{"formula": "W replacing one Se atom in an isolated Janus WSSe monolayer of 2H type", "xc": "r2SCAN+rVV10 with spin–orbit coupling", "remark": "such values missed their lab check", "transition level above valence band (0/-1) [eV]": 1.47, "transition level below conduction band (0/-1) [eV]": 0.11, "transition level relative to the vacuum level (0/-1) [eV]": -3.96}